DFT results

Crystal, Space group, Theory, Result
YbCuBi, P63mc, r2SCAN, distance between the nearest copper and bismuth atoms 2.75 angstrom; distance between the nearest ytterbium and copper atoms 2.98 angstrom
BaCaFeO₆Sr, "F4̄3m, cubic", r2SCAN+U, distance between the nearest iron and oxygen atoms 1.84 angstrom; distance between the nearest calcium and oxygen atoms 2.24 angstrom; distance between the nearest barium and oxygen atoms 2.89 angstrom; distance between the nearest strontium and oxygen atoms 2.89 angstrom
AgCrO₄, "Cmcm, orthorhombic", r2SCAN, distance between the nearest chromium and oxygen atoms 1.64 angstrom; distance between the nearest silver and oxygen atoms 2.05 angstrom
N₃SY₄, "P6₃/mmc, hexagonal", r2SCAN, distance between the nearest yttrium and nitrogen atoms 2.37 angstrom; distance between the nearest yttrium and sulfur atoms 2.80 angstrom
Bi₃TeY₄, "I4/mmm, tetragonal", r2SCAN+rVV10, distance between the nearest yttrium and bismuth atoms 3.10 angstrom; distance between the nearest yttrium and tellurium atoms 3.13 angstrom
Ti6NS2, C2/m, r2SCAN, distance between the nearest titanium and nitrogen atoms 2.07 angstrom; distance between the nearest titanium and sulfur atoms 2.45 angstrom
C11H10CdN2O5, P-1, r2SCAN+rVV10, distance between the nearest hydrogen and oxygen atoms 0.98 angstrom; distance between the nearest nitrogen and hydrogen atoms 1.03 angstrom; distance between the nearest hydrogen and carbon atoms 1.07 angstrom; distance between the nearest carbon and oxygen atoms 1.26 angstrom; distance between the nearest nitrogen and carbon atoms 1.32 angstrom; NN C–C separation 1.37 angstrom
Sr2Au4In3Bi, P-4m2, r2SCAN, distance between the nearest gold and indium atoms 2.67 angstrom; distance between the nearest gold and bismuth atoms 2.91 angstrom; distance between the nearest strontium and gold atoms 3.61 angstrom
Ag₂Te₃, "Immm, orthorhombic", r2SCAN+rVV10, distance between the nearest silver and tellurium atoms 2.76 angstrom
Ge₄Sr₅, "Pnma, orthorhombic", r2SCAN, NN Ge–Ge separation 2.50 angstrom; distance between the nearest strontium and germanium atoms 3.17 angstrom
MgMnRh₂, "P4/mmm, tetragonal", r2SCAN, distance between the nearest manganese and rhodium atoms 2.61 angstrom; distance between the nearest magnesium and rhodium atoms 2.68 angstrom
CuGeRh, "P4/nmm, tetragonal", r2SCAN, distance between the nearest rhodium and germanium atoms 2.40 angstrom; distance between the nearest copper and germanium atoms 2.49 angstrom
O₈Rh₄Y, "R3̄m, rhombohedral", r2SCAN, distance between the nearest rhodium and oxygen atoms 1.99 angstrom; distance between the nearest yttrium and oxygen atoms 2.31 angstrom
Au₅BiGa, "P4/mmm, tetragonal", r2SCAN, NN Au–Au separation 2.88 angstrom; distance between the nearest gold and gallium atoms 2.88 angstrom; distance between the nearest gold and bismuth atoms 3.02 angstrom
C₄H₁₄F₅InN₂, "Ibam, orthorhombic", r2SCAN+rVV10, distance between the nearest nitrogen and hydrogen atoms 1.02 angstrom; distance between the nearest hydrogen and carbon atoms 1.09 angstrom; distance between the nearest hydrogen and fluorine atoms 1.63 angstrom; distance between the nearest indium and fluorine atoms 2.06 angstrom
YNb2O5N, P1, r2SCAN, distance between the nearest niobium and nitrogen atoms 1.77 angstrom; distance between the nearest niobium and oxygen atoms 1.82 angstrom; distance between the nearest yttrium and oxygen atoms 2.27 angstrom
AsCo₂Sn, "P2₁/c, monoclinic", r2SCAN, distance between the nearest cobalt and arsenic atoms 2.27 angstrom; distance between the nearest cobalt and tin atoms 2.52 angstrom
MgNb₄O₁₂V, "P1, triclinic", r2SCAN+U, distance between the nearest niobium and oxygen atoms 1.80 angstrom; distance between the nearest magnesium and oxygen atoms 1.98 angstrom; distance between the nearest vanadium and oxygen atoms 2.05 angstrom
Nb3CP, Cmcm, r2SCAN, distance between the nearest niobium and carbon atoms 2.14 angstrom; distance between the nearest niobium and phosphorus atoms 2.48 angstrom
Ga₂Sn₂Y₅, "Cmce, orthorhombic", r2SCAN, NN Ga–Ga separation 2.68 angstrom; distance between the nearest yttrium and gallium atoms 3.09 angstrom; distance between the nearest yttrium and tin atoms 3.12 angstrom
Er₆GaNi₂, "Immm, orthorhombic", r2SCAN, NN Ni–Ni separation 2.37 angstrom; distance between the nearest erbium and nickel atoms 2.67 angstrom; distance between the nearest erbium and gallium atoms 2.95 angstrom
At₄Na₃Tl, "Cmmm, orthorhombic", r2SCAN+rVV10, distance between the nearest sodium and astatine atoms 3.26 angstrom; distance between the nearest thallium and astatine atoms 3.47 angstrom
GeIn₇IrO₈, "F4̄3m, cubic", r2SCAN, distance between the nearest germanium and oxygen atoms 1.78 angstrom; distance between the nearest indium and oxygen atoms 2.12 angstrom; distance between the nearest indium and iridium atoms 2.55 angstrom
MoCoNi4, C2/m, r2SCAN, NN Ni–Ni separation 2.48 angstrom; distance between the nearest cobalt and nickel atoms 2.49 angstrom; distance between the nearest molybdenum and nickel atoms 2.51 angstrom
As₂FeInO₈, "I4̄m2, tetragonal", r2SCAN+U, distance between the nearest arsenic and oxygen atoms 1.68 angstrom; distance between the nearest iron and oxygen atoms 2.11 angstrom; distance between the nearest indium and oxygen atoms 2.15 angstrom
BiCrNbO₆, "Cmm2, orthorhombic", r2SCAN+U, distance between the nearest niobium and oxygen atoms 1.89 angstrom; distance between the nearest chromium and oxygen atoms 1.97 angstrom; distance between the nearest bismuth and oxygen atoms 2.12 angstrom
HoS₄SmTl₂, "P2/m, monoclinic", r2SCAN+rVV10, distance between the nearest holmium and sulfur atoms 2.74 angstrom; distance between the nearest samarium and sulfur atoms 2.79 angstrom; distance between the nearest thallium and sulfur atoms 3.19 angstrom
C₁₄H₂₀N₂O₄, "C2/c, monoclinic", r2SCAN+rVV10, distance between the nearest hydrogen and nitrogen atoms 1.02 angstrom; distance between the nearest carbon and hydrogen atoms 1.08 angstrom; distance between the nearest carbon and oxygen atoms 1.23 angstrom; NN C–C separation 1.40 angstrom
Ca₄Na₃O₁₅P₃Te, "P6₃, hexagonal", r2SCAN, distance between the nearest phosphorus and oxygen atoms 1.53 angstrom; distance between the nearest tellurium and oxygen atoms 1.88 angstrom; distance between the nearest calcium and oxygen atoms 2.33 angstrom; distance between the nearest sodium and oxygen atoms 2.33 angstrom
Mg3Pd6Cu, P21/m, r2SCAN, distance between the nearest magnesium and palladium atoms 2.57 angstrom; distance between the nearest palladium and copper atoms 2.57 angstrom; NN Pd–Pd separation 2.71 angstrom
Ba₇Ca₂Mn₃O₂₀V₂, "R3̄m, rhombohedral", r2SCAN+U, distance between the nearest vanadium and oxygen atoms 1.68 angstrom; distance between the nearest manganese and oxygen atoms 1.85 angstrom; distance between the nearest calcium and oxygen atoms 2.18 angstrom; distance between the nearest barium and oxygen atoms 2.67 angstrom
B₄Co₅Mg₂, "Fmmm, orthorhombic", r2SCAN, distance between the nearest cobalt and boron atoms 1.93 angstrom; distance between the nearest magnesium and boron atoms 2.68 angstrom